First-principles data

crystal  case  method  remark  overall permeation barrier along the optimal minimum-energy path (MEP) through the glass, referenced to the isolated gas species [eV]  overall diffusion barrier along the optimal minimum-energy path (MEP) through the glass, referenced to the lowest-energy site [eV]
OH-containing amorphous SiO2 (OH/Si molar ratio 1/6, cell composition Si36O75H6)  one Cl2 molecule, at one cell's bottleneck, in a ring of 11 Si and 11 O atoms, centred 2.07 Å from the nearest atom of the undisturbed glass, closest contact Cl to O 2.68 Å  PBE0-D3(BJ) on r²SCAN+rVV10 geometries  not checked against measurements; the glass is a bond-switching model; counted from a lower form of the glass; a lower path may be missing  2.06  2.33